amorphous Y2O3, reaction Y-O + NH3 → Y-NH2 + H-O of one molecule with one Y-O bond, at one 2.21 Å bond picked as typical, with the attacked Y bonded to 6 O, and the leaving O to 4 Y at angles of 94°, 106° and 132° to the bond, with the molecule beside it, before it reacts / r2SCAN+rVV10 (remark: a learned potential made the glass; other bonds change too) / q_Bader(attacked Y) 2.19 e / partial charge (Bader) on the leaving O -1.43 e / net Bader charge on the reacting molecule's N -1.47 e / Bader charge on the transferred H atom 0.49 e